Computed values

[SevenNet-l3i5 (machine-learned potential)] TiPt2Zn2 (C2/m) (remark: without LO-TO splitting): ω_max(Γ) = 221 cm⁻¹
[PBEsol] TiNi₅ (Cmmm, orthorhombic) (remark: without LO-TO splitting): ω_max(Γ) = 282 cm⁻¹
[MACE-MPA-0 (machine-learned potential)] RuIrNi₂Al₄ (R3̄m, rhombohedral) (remark: without LO-TO splitting): ω_max(Γ) = 322 cm⁻¹
[SevenNet-l3i5 (machine-learned potential)] ordered GaP₀.₂As₀.₈ (I4̄m2, tetragonal) (remark: without LO-TO splitting): ω_max(Γ) = 331 cm⁻¹